Calculations on the W/ZnTe (110) interface with r²SCAN yield an interfacial energy of 2.29 J m⁻².
With r²SCAN, we obtain for the CuS$_{2}$/Ge (001) interface an interfacial energy of 0.11 J m⁻².